DFT results

| Crystal | Space group | System | Theory | Result |
|---|---|---|---|---|
| Zn5MgO6 | P31m | - | RPBE | calculated largest spacing between adjacent energy levels near the Fermi level 1.299 eV; calculated E_gap (HOMO-LUMO) 1.299 eV |
| Al6ZnSiN8 | Pm | carbon at the nitrogen position (site 1 of 6), 1 of 16 replaced | HSE06@PBE | calculated largest spacing between adjacent energy levels near the Fermi level 2.615 eV; calculated E_gap (HOMO-LUMO) 1.499 eV; total spin moment ms of the cell 1 μB; max. atomic spin moment ms 0.171 μB |